First-principles data

formula	symmetry	functional	remark	E_mix (ref. BP and AlP, both F-43m) [meV/atom]
cubic AlB₃P₄	P-43m, #215	SCAN	doubtful: it includes the strain energy of another functional's geometry	273.6